* TiNbVIr (F-43m): DFT-r2SCAN absorption of a small sphere in water (400 to 700 nm) 10 μm²/μm³, absorption of a small sphere in water (700 to 1350 nm) 3.1 μm²/μm³